Task: estimate the r2SCAN result for the Na-Pd compound Na₃Pd in Fm3̄m, no. 225.
Answer: magnetic moment per atom 0.0 μ_B/atom

Task: estimate the r2SCAN result for a (102)-oriented surface of NdCoGaH (neodymium cobalt gallium hydride) in P4/nmm, no. 129.
Answer: WF 3.8 eV

Task: estimate the HSE06 result for AlSiCN in P3m1, no. 156.
Answer: magnetic moment per atom 0.0 μ_B/atom

Task: estimate the r2SCAN+rVV10 result for La₅AsSe₄ in I4/mmm, no. 139.
Answer: density 6.36 g/cm³, energy above the lowest-energy combination of other phases 6 meV atom⁻¹, E_coh per atom 5.71 eV atom⁻¹ and Fermi-level density of states 0.53 per eV per atom

Task: estimate the r2SCAN result for a (311)-oriented surface of Zr₂Ru₅SiB₂ in P4/mbm, no. 127.
Answer: γ_surf 2.7 J/m2

Task: estimate the r2SCAN+U result for interstitial F in La2NiO4 in Cmce.
Answer: F binding energy (one added atom) 3.08 eV, change in cell volume induced by one extra fluorine atom -0.5 Å3 and change in total magnetic moment of the cell on adding one F atom 1 μ_B

Task: estimate the r2SCAN result for La₃BiO₆ (lanthanum bismuth oxide) in R3̄, no. 148.
Answer: elongation of the equilibrium crystal shape 1, equilibrium morphology flatness 1.14, Wulff-averaged surface energy 0.732 J/m2, 5 nm particle formation energy -2.948 eV atom⁻¹ and Wulff crystal sphericity 0.94

Q: What does r2SCAN give for the (100) surface of Cu6Al5 in Cm?
A: The γ_surf is 1.4 J/m2.

Task: estimate the r2SCAN+rVV10 result for interstitial Al in BiIn2Te3 in Immm (remark: sensitive to the k-mesh).
Answer: Al binding energy (one added atom) -1.01 eV and insertion voltage for a single Al atom -0.34 V

Q: What does r2SCAN give for a (111̄)-oriented surface of SiCCl₃F₃ in C2/m, no. 12?
A: The ionization potential is 8.4 eV.

Task: estimate the r2SCAN+rVV10 result for the La-Ru-Ag compound La₄RuAg in F4̄3m, no. 216.
Answer: atomic volume 28 Å³/atom

Q: What does r2SCAN+rVV10 give for a (101)-oriented surface of PdCd₈In₁₅Ge₈As₃₂ in I4̄, no. 82?
A: The γ_surf is 0.8 J/m2.

Task: estimate the r2SCAN result for the Sr-Mg-Cu compound SrMg₉Cu₃ in C2/m, no. 12.
Answer: atomic volume 21 Å³/atom

Task: estimate the r2SCAN result for a (011)-oriented surface of Pd₆P (palladium phosphide) in P2₁/c, no. 14.
Answer: WF 5.0 eV

Task: estimate the r2SCAN result for Mn9Co8ZnAl18 in C2/m.
Answer: magnetic moment per atom 0.7 μ_B/atom

Q: What does r2SCAN+rVV10 give for Li₃CuO₃ (lithium copper oxide) in P4₂/mnm, no. 136?
A: The elastic shear modulus is 37 GPa and the Young's modulus E is 98 GPa.